DFT results

1. α-GaN, Be–O complex (Be_Ga–O_N), charge 0, C3v symmetry, local vibrational mode: the 3rd highest of 4, 2-fold degenerate, in a phonon gap: HSE06 at r2SCAN's lattice (remark: its lab check passed, but had no case like this) harmonic wavenumber 464 cm^-1